Computed values

At the PET-MAD-S 1.6 (machine-learned potential) level, Mg2Ca6CN (P4/mmm, No. 123) (m/n superlattice, m = 1, n = 1) shows a bulk modulus of 36 GPa.
At the LAK level, Zn2Ir2VTiMg2 (P-4m2, No. 115) (m/n superlattice, m = 1, n = 1) shows a density of states within about 0.4 eV of the Fermi level of 0.541 states/eV per atom.
At the MS2 level, MnMoIr6 (P-6m2) (1 + 1 superlattice) shows a density of states within about 0.4 eV of the Fermi level of 0.763 states/eV per atom, a spin polarisation near the Fermi level of 39.56 % and a largest spin moment on one atom of 3.220 μB.
At the r2SCAN meta-GGA level, Y2PdPb (P21/m) shows a lattice constant a of 6.145 Å, a lattice constant b of 4.427 Å, a lattice constant c of 8.119 Å, a density of 7.899 g/cm³, a mean distance to the nearest neighbour of 2.959 Å and a β of the conventional cell of 110.7 °.
At the r2SCAN+D3(BJ) level, Po3AsP (P2/m, No. 10) (m/n superlattice, m = 1, n = 1) shows an energy of formation of 0.18 eV per atom.
At the r2SCAN meta-GGA level, NiCuCo4Ru6 (P3m1, No. 156) (m/n superlattice, m = 1, n = 1) (remark: doubtful: it includes the strain energy of another functional's geometry) shows an energy of formation of 0.12 eV per atom.
At the mTASK level, InYN (P3m1, No. 156) (m/n superlattice, m = 2, n = 2) shows a density of states within about 0.4 eV of the Fermi level of 0.348 states/eV per atom.
According to HSE06 hybrid DFT, Pt6CoFe (Fm-3m, No. 225) (m/n superlattice, m = 1, n = 1) has a calculated band gap of 0.00 eV.
At the HSE06 hybrid DFT level, Al3CuAg2Mo2 (P4mm, No. 99) (remark: doubtful: the average over energy may be far from the value at the Fermi level itself, and can even change the other way) shows a density of states within about 0.4 eV of the Fermi level of 0.378 states/eV per atom.
At the DFT (PBEsol) level, FeMnWMoV4 (Pmm2, No. 25) (m/n superlattice, m = 1, n = 1) shows a density of 9.637 g/cm³, a mean distance to the nearest neighbour of 2.483 Å, a lattice constant a of 2.951 Å, a lattice constant b of 4.175 Å, a lattice constant c of 8.313 Å and a mean distance from Mo to its 14 nearest neighbours of 2.754 Å.
At the r2SCAN meta-GGA level, Ga2AuFe (Pmma, No. 51) shows a density of states within about 0.4 eV of the Fermi level of 0.493 states/eV per atom, a spin polarisation near the Fermi level of -43.78 % and a largest spin moment on one atom of 2.707 μB.
At the r2SCAN meta-GGA level, ordered YSi0.5Ge0.5 (C2/m, No. 12) (m/n superlattice, m = 2, n = 2) shows a volume of 22.2 Å³ per atom.